First-principles data

## monoclinic Cu$_{3}$AgCd$_{2}$Si$_{2}$O$_{4}$Te$_{4}$ in C2
r2SCAN results
cell volume per atom: 23.3 Å3/atom

## trigonal Nb$_{10}$Pb$_{7}$ in P-31m
HSE06 results
cell volume per atom: 20.8 Å3/atom

## rhombohedral KIBr$_{2}$ in R-3m
HSE06 results
cell volume per atom: 50.1 Å3/atom

## orthorhombic NiAgF$_{4}$ in Cmmm
PBEsol results
cell volume per atom: 12.7 Å3/atom

## hexagonal ScV$_{2}$B$_{6}$ in P6/mmm
HSE06 results
cell volume per atom: 8.3 Å3/atom

## tetragonal Hg$_{2}$Zn$_{5}$O$_{7}$ in I-4m2
HSE12s+SOC results
cell volume per atom: 13.1 Å3/atom

## orthorhombic CoNiAl$_{2}$ in Pmma
PBEsol results
cell volume per atom: 11.5 Å3/atom

## rhombohedral RuInF$_{6}$ in R-3m
SevenNet-l3i5 (machine-learned potential) results
remark: not the ground state
cell volume per atom: 16.3 Å3/atom